| Formula | System | Theory | Remark | Length of the Si atom's shortest bond, to O [Å] | Bader charge of the Si atom [e] |
|---|---|---|---|---|---|
| substitutional Si_Ti in an a-HfO2/a-SiO2 stack between TiN(001) electrodes with an O excess of 1.7 nm⁻² | in the electrode's outer plane at interface 1 (with the amorphous HfO2), at a site bonded to 5 N + 1 O, 8.6×10¹³ per cm² | r2SCAN | one site in one model | 1.760 | 3.11 |